{"formula": "Ba2TiMoO6", "sg": "Fm-3m, cubic", "case": "neutral Ti vacancy, periodic cell with 40 atoms", "xc": "vdW-DF3-opt2", "remark": "doubtful", "density of states within about 0.4 eV of the Fermi energy [states/eV per atom]": 0.213}